Calculated properties

crystal, system, functional, remark, result
alpha-Al₂O₃, "Hᵢ-Zr_Al associate, charge -2, spin 1, about C3 symmetry, nucleus: O with 3 Al at 1.79 to 1.88 Å and 1 Zr at 2.15 Å, 2.15 Å from the atom with the most spin, mean of 3 alike", r²SCAN on HSE06 geometries, in a test radical the isotropic part was over 25% off the all-electron value, Fermi contact hyperfine coupling a_iso of ¹⁷O -2.84 MHz; anisotropic part b of the ¹⁷O hyperfine interaction (A∥ = a_iso + 2b) 2.31 MHz
the first transition state in the aqueous oxidation of the Si-Si bond of Si(OH)3-Si(SiH3)(GeH3)2 (a cluster model of SiGe) by HO2⁻, "3 further explicit waters, etchant at 1 mol/L, multistep oxidation; at this point: Si-O forms and H transfer", B3LYP-D4/C-PCM, -, Si-Si bond distance (bond to the leaving group) 2.342 Å; magnitude of the unstable-mode frequency 108 cm-1; internuclear distance of the nascent Si–O bond 2.287 Å; entering group–reaction centre–leaving group angle 77 °